DFT results

Formula; Symmetry; Theory; Result; expt.
BiInWO6; P-31c; DFT (r2SCAN); "average atomic basin volume of bismuth from Bader analysis 18.1 Å^3; average atomic basin volume of indium from Bader analysis 11.6 Å^3; average atomic basin volume of tungsten from Bader analysis 8.6 Å^3; average atomic basin volume of oxygen from Bader analysis 14.1 Å^3"; -
claudetite (As₂O₃); -; r2SCAN+rVV10 shifted to the HSE06 gap; "long-wavelength index of refraction 1.96; ion-clamped dielectric constant 3.83; n at 589 nm 2.00; long-wavelength refractive-index anisotropy 0.061; birefringence value (Δn) at λ = 589 nm 0.067; Abbe value 29"; refractive index 1.92 (claudetite, at 589 nm, anisotropic crystal), size of the birefringence 0.14 (claudetite, greatest minus least index)
BaCuO₂(O₂); P1̄; DFT (r2SCAN); "Vzz(Ba) 12.3 ×10²¹ V/m²; quadrupole asymmetry parameter for barium 0.80; magnitude of the Ba quadrupole coupling constant 70.3 MHz; maximum barium nuclear quadrupole resonance (NQR) frequency 38.7 MHz; Vzz(Cu) -9.69 ×10²¹ V/m²; quadrupole asymmetry parameter for copper 0.82"; -
K₂MnPO₃F₄; P2₁/c; r2SCAN+U; "electron DOS mass mde 16 mₑ; effective density of states for electrons at T = 300 K 1.6e+21 per cm³; energy of the next same-spin conduction band above the lowest conduction band 0.15 eV; effective hole mass 8.9 mₑ; valence-band density-of-states effective mass 10 mₑ; effective density of states in the valence band at 300 K 8.1e+20 per cm³"; -
Cs2ZnCrS4; Fddd; r2SCAN+rVV10; "electron DOS mass mde 7.6 mₑ; effective density of states for electrons at T = 300 K 5.3e+20 per cm³; energy of the next same-spin conduction band above the lowest conduction band 0.00 eV; effective hole mass 18 mₑ; valence-band density-of-states effective mass 9.9 mₑ; effective density of states in the valence band at 300 K 7.9e+20 per cm³"; -
Fr2PbBr2Cl2; I4/mmm; r2SCAN+rVV10; "shear modulus μ 6.8 GPa; E 18.1 GPa; transverse contraction ratio 0.34; crystal density 5.10 g cm⁻³; bulk modulus −V(∂P/∂V) 18.9 GPa; universal anisotropy index (5G_V/GR + KV/KR − 6) 5.0"; -
InSbS2; R-3m; r2SCAN+rVV10; "shear modulus μ 19.0 GPa; E 52.1 GPa; transverse contraction ratio 0.37; crystal density 5.08 g cm⁻³; bulk modulus −V(∂P/∂V) 63.0 GPa; universal anisotropy index (5G_V/GR + KV/KR − 6) 8.1"; -
Ba₂AgSn₇; P4̄m2; DFT (r2SCAN); "occupation n_5p per Ba atom 6.0; occupied Ba 5p band center relative to the Fermi level -14.54 eV; occupation n_4d per Ag atom 9.9; occupied Ag 4d band center relative to the Fermi level -4.71 eV; occupation n_5s per Sn atom 1.5; occupied Sn 5s band center relative to the Fermi level -7.39 eV"; -